{"compound": "third transition state in the aqueous cleavage of the Si-Si bond of Si(OH)F2-SiH3 (a cluster model of silicon) by HF2⁻", "system": "3 further explicit waters, etchant at 1 mol/L, associative path; at this point: Si-Si breaks", "method": "B3LYP-D4/C-PCM", "Si-Si distance (bond to the leaving group) [Å]": 3.477, "magnitude of the imaginary frequency [cm-1]": 63}